DFT results

At the HSE level, Ta in an interstitial position (Taᵢ) in cubic MgZn₇Se₈ (space group F4̄3m) (atomically ordered alloy) (remark: a lower state may be missing; a further charge may be stable; this method missed its lab check) shows a highest stable charge of 3 e and a lowest stable charge of 0.00 e. According to HSE, H in an interstitial position (Hᵢ) in cubic Ga₇AlAs₈ (space group F4̄3m) (atomically ordered alloy) (remark: a lower state may be missing) has a highest stable charge of 1 e and a lowest stable charge of -1 e. At the r²SCAN+rVV10 with HSE06 band edges level, Nb on Al's site in GaAlSb2 (space group P-4m2) (an ordered alloy) (remark: a charge may not be stable) shows a highest stable charge of 1 e and a lowest stable charge of 0.00 e. According to HSE, an Er-for-Ti substitution (Er_Ti) in rhombohedral BaTiO₃ (remark: not checked against measurements) has a highest stable charge of 1 e and a lowest stable charge of -1 e. According to HSE, a K-for-Al substitution (K_Al) in cubic Al₈SbAs₇ (space group F4̄3m) (ordered alloy, 16e site, CN = 4 (As), mean bond 2.48 Å) has a highest stable charge of 0.00 e and a lowest stable charge of -2 e. At the HSE level, Pt on Hf's site in HfSiO4 (space group I41/amd) (remark: a charge may not be stable; a further charge may be stable; the carriers may be the host's own) shows a highest stable charge of 2 e. According to r²SCAN with HSE06 band edges, O on P's site in InAlP2 (space group P-4m2) (remark: a further charge may be stable; this method missed its lab check) has a highest stable charge of 1 e and a lowest stable charge of -1 e. According to DD-RSH-CAM, Zn in an interstitial position (Znᵢ) in stibnite Sb₂S₃ (remark: a further charge may be stable; a lower state may be missing; this method missed its lab check) has a highest stable charge of 2 e and a lowest stable charge of 0.00 e. According to HSE, an Ir-for-Pb substitution (Ir_Pb) in tetragonal perovskite PbTiO₃ (remark: a charge may not be stable) has a highest stable charge of 3 e. According to DD-RSH-CAM, a Li-for-Al substitution (Li_Al) in cubic InAl₃As₄ (space group P4̄3m) (atomically ordered alloy) (remark: a further charge may be stable) has a highest stable charge of 0.00 e and a lowest stable charge of -2 e. At the r²SCAN+rVV10 with HSE06 band edges level, Au in an interstitial position (Auᵢ) in 2H-MoSe₂ (space group P6₃/mmc) (remark: a lower state may be missing; a further charge may be stable) shows a highest stable charge of 1 e and a lowest stable charge of 0.00 e. At the HSE level, W on Al's site in Ga3AlP4 (space group P-43m) (an ordered alloy) shows a highest stable charge of 1 e and a lowest stable charge of -1 e. At the DD-RSH-CAM level, a Ce-for-Sc substitution (Ce_Sc) in bixbyite Sc₂O₃ (Wyckoff 8a site, 6-fold coordinated by O, mean neighbour distance 2.12 Å) (remark: not checked against measurements) shows a highest stable charge of 1 e and a lowest stable charge of 0.00 e. According to DD-RSH-CAM, Sc on Al's site in GaAl7N8 (space group Cm) (an ordered alloy, on the 2a site with 4 N neighbours at a mean 1.90 Å) has a highest stable charge of 1 e and a lowest stable charge of 0.00 e. According to DD-RSH-CAM, bismuth substituting for aluminum in aluminum antimonide (AlSb) (remark: a charge may not be stable) has a highest stable charge of 2 e. At the r²SCAN with HSE06 band edges level, Co in an interstitial position (Coᵢ) in tetragonal Zn₂SnO₄ (space group P4₁22) (remark: a lower state may be missing; a charge may not be stable; the carriers may be the host's own; the guest may have taken a host atom's site; a further charge may be stable) shows a highest stable charge of 4 e.